Simulation summary

- isolated system of one neutral manganese atom and one neutral rubidium atom, for the lowest-energy unrestricted determinant found: scalar-relativistic r2SCAN net number of unpaired spins (3.25 Å apart) 6, net number of unpaired spins (3.5 Å apart) 6
- isolated system of one neutral carbon atom and one neutral tungsten atom, for the lowest-energy unrestricted determinant found: scalar-relativistic r2SCAN net number of unpaired spins (1.3 Å apart) 2, net number of unpaired spins (1.4 Å apart) 2, net number of unpaired spins (1.5 Å apart) 2
- isolated system of one neutral cadmium atom and one neutral hafnium atom, for the lowest-energy unrestricted determinant found: scalar-relativistic r2SCAN net number of unpaired spins (1.5 Å apart) 4, net number of unpaired spins (1.6 Å apart) 4, net number of unpaired spins (1.8 Å apart) 4, net number of unpaired spins (2 Å apart) 4, net number of unpaired spins (2.6 Å apart) 2, net number of unpaired spins (2.8 Å apart) 2
- isolated system of one neutral strontium atom and one neutral zirconium atom, for the lowest-energy unrestricted determinant found: scalar-relativistic r2SCAN net number of unpaired spins (1.3 Å apart) 4, net number of unpaired spins (1.4 Å apart) 4, net number of unpaired spins (1.5 Å apart) 4, net number of unpaired spins (1.6 Å apart) 4, net number of unpaired spins (1.8 Å apart) 4, net number of unpaired spins (2 Å apart) 4
- isolated system of one neutral helium atom and one neutral chromium atom, for the lowest-energy unrestricted determinant found: scalar-relativistic r2SCAN (remark: spin-contaminated, so the true ground state's may differ) net number of unpaired spins (1.2 Å apart) 4
- isolated system of one neutral tin atom and one neutral lanthanum atom, for the lowest-energy unrestricted determinant found: scalar-relativistic r2SCAN net number of unpaired spins (0.35 Å apart) 1, net number of unpaired spins (0.4 Å apart) 1, net number of unpaired spins (0.45 Å apart) 1, net number of unpaired spins (0.5 Å apart) 1, net number of unpaired spins (0.8 Å apart) 3, net number of unpaired spins (0.9 Å apart) 5
- isolated system of one neutral sodium atom and one neutral lead atom, for the lowest-energy unrestricted determinant found: scalar-relativistic LDA (remark: unlike r2SCAN's) net number of unpaired spins (1.1 Å apart) 1
- an isolated pair of neutral He and Tl atoms, lowest electronic state found, spin-unrestricted: scalar-relativistic Hartree-Fock (remark: unlike r2SCAN's) net number of unpaired spins (0.7 Å apart) 3, net number of unpaired spins (0.8 Å apart) 3
- isolated system of one neutral argon atom and one neutral gallium atom, for the lowest-energy unrestricted determinant found: scalar-relativistic r2SCAN net number of unpaired spins (3 Å apart) 1, net number of unpaired spins (3.25 Å apart) 1
- isolated system of one neutral copper atom and one neutral rhenium atom, for the lowest-energy unrestricted determinant found: scalar-relativistic ωB97M-V (remark: unlike r2SCAN's) net number of unpaired spins (1.2 Å apart) 2, net number of unpaired spins (2 Å apart) 4, net number of unpaired spins (2.2 Å apart) 4
- isolated system of one neutral technetium atom and one neutral gold atom, for the lowest-energy unrestricted determinant found: scalar-relativistic PBE0 (remark: unlike r2SCAN's) net number of unpaired spins (1.5 Å apart) 2
- an isolated pair of neutral H and Ge atoms, lowest electronic state found, spin-unrestricted: scalar-relativistic Hartree-Fock (remark: unlike r2SCAN's) net number of unpaired spins (0.7 Å apart) 3
- isolated system of one neutral chlorine atom and one neutral titanium atom, for the lowest-energy unrestricted determinant found: scalar-relativistic PBE0 (remark: unlike r2SCAN's) net number of unpaired spins (1.1 Å apart) 3, net number of unpaired spins (1.8 Å apart) 1
- isolated system of one neutral titanium atom and one neutral barium atom, for the lowest-energy unrestricted determinant found: scalar-relativistic CCSD(T) (remark: unlike r2SCAN's) net number of unpaired spins (1.8 Å apart) 0.00, net number of unpaired spins (2 Å apart) 0.00
- an isolated pair of neutral Cd and Sn atoms, lowest electronic state found, spin-unrestricted: scalar-relativistic LDA (remark: unlike r2SCAN's) net number of unpaired spins (0.5 Å apart) 2
- an isolated pair of neutral Nb and Mo atoms, lowest electronic state found, spin-unrestricted: scalar-relativistic Hartree-Fock (remark: unlike r2SCAN's) net number of unpaired spins (0.4 Å apart) 3, net number of unpaired spins (0.45 Å apart) 3, net number of unpaired spins (0.5 Å apart) 3